With r2SCAN+rVV10, we obtain for Cmcm scandium monosilicide (010) grown on Fm-3m calcium oxide (100) (remark: this method failed a lab check: work of separation) a separation work of 0.657 J/m2.
With r2SCAN+rVV10, we obtain for C2/m gallium oxide (100) grown on Pnma neodymium orthoborate (011) a separation work of 0.963 J/m2, a shortest interatomic distance across the interface of 1.92 Å and an interface dipole barrier of 1.33 eV.